interstitial O near the interface of amorphous SiO2 on amorphous InGaZnO4, 3.7 Å into the amorphous InGaZnO4 from interface 1, bonded to 1 O at charge +2, bonded to 2 Ga + 1 In at charge -2 by HISS (remark: one site in one model; a metastable level in HSE06; the glass itself may hold the carrier; the defect moves or rebonds away from this site; its depth differs with its charge; the same calculation in HSE06 missed its lab check) -> ε(0/-1) − E$_{VBM}$, a-InGaZnO$_{4}$ 2.83 eV